First-principles data

r²SCAN on HSE06 geometries run on cubic AsGa, point defect W_Ga, charge +1, spin 1, about Td symmetry, nucleus: As with 1 W at 2.46 Å and 3 Ga at 2.49 Å, 2.46 Å from the atom with the most spin, mean of 4 alike finished: eQV_zz/h at the ⁷⁵As nucleus = -48.0 MHz, integrated spin magnetization in the atom's Voronoi volume = -0.003 electrons
G0W0@ωB97X-D3(BJ)//ωB97X-D3(BJ) run on gaseous P(NH2)(NHtBu)2, name: aminobis(tert-butylamino)phosphine finished: binding energy of occupied level 7 counted down from the HOMO, degenerate levels counted once = 12.5 eV, binding energy of occupied level 8 counted down from the HOMO, degenerate levels counted once = 12.9 eV, binding energy of occupied level 9 counted down from the HOMO, degenerate levels counted once = 13.0 eV, binding energy of occupied level 10 counted down from the HOMO, degenerate levels counted once = 13.4 eV, binding energy of occupied level 11 counted down from the HOMO, degenerate levels counted once = 13.8 eV, binding energy of occupied level 12 counted down from the HOMO, degenerate levels counted once = 14.5 eV
r²SCAN with HSE06 band edges run on Al7BN8 [No. 8], point defect Ar_i, ordered structure, atoms exchanged with the bulk elements (remark: a lower state may be missing; not checked against measurements) finished: E_form (EF at midgap) = 8.09 eV, stable charge state q at midgap EF = 0.00 e
HSE06 run on alpha-As2Te3, point defect Pd_i (remark: a lower state may be missing; a further charge may be stable; this method missed its lab check) finished: minimum stable charge state = 0.00 e
r2SCAN run on beta-Si3N4 [P63/m], Al on Si's site next to a vacancy of N, on the N site with 3 Si neighbours at a mean 1.74 Å, net spin 1 μB at charge -1 and 0 μB at charge -2 (remark: the pair isn't bound at some charges) finished: configuration coordinate displacement ΔQ for the -1/-2 transition = 1.48 amu^½ Å, largest shift in atomic position between the relaxed -1 and -2 charge states = 0.18 Å
r²SCAN with semicore states run on amorphous oxide of In and Ga in the atomic ratio 1:5, Ga atom (bonded to 4 O at 1.80 to 1.89 Å), pristine, quenched model 7 (remark: such values missed their lab check; a learned potential made the glass; the sign means little, as η is near 1) finished: ⁷¹Ga quadrupole coupling constant (C_Q) = 17.4 MHz
r2SCAN run on O interstitial near the amorphous HfO2/amorphous InGa3Zn2O8 interface, 0.0 Å into the amorphous HfO2 from interface 2, bonded to 2 O at charge +2, bonded to 2 Hf + 1 In + 1 Zn at charge -2, Fermi level at the VBM of amorphous InGa3Zn2O8, against O2 molecules (remark: one site in one model; includes a wider rearrangement of the stack; the defect moves or rebonds away from this site; not converged with the cell's size; not checked against measurements) finished: ΔEf, charge state -1 = 1.38 eV, ΔEf, charge state -2 = 2.03 eV
r²SCAN-D4/SMD//B3LYP-D4 run on aqueous Ge(SiH3)(OH)2-SiH3 + HF2⁻ reaction (Ge–Si cleavage, SiGe cluster model), microsolvated by 6 extra waters, 1 mol/L etchant, associative route (remark: this method missed its lab check) finished: Gibbs free energy of association of the separated reactants into the reactant complex at 25 °C = 13.2 kJ mol⁻¹, ΔG of the first intermediate (adduct) vs. separated reactants at 25 °C = 35.6 kJ mol⁻¹, ΔG_TS2 relative to the free reactants (Ge-Si breaking, T = 25 °C) = 133.6 kJ mol⁻¹, relative free energy of the bond-cleaved second intermediate bearing a new group on its center (25 °C, sum of isolated reactants set to zero) = 122.7 kJ mol⁻¹, Gibbs free energy change at 25 °C from the separated reactants to the third transition state (2 H transfers) = 124.0 kJ mol⁻¹, Gibbs free energy of the product complex relative to the separated reactants at 25 °C = -4.7 kJ mol⁻¹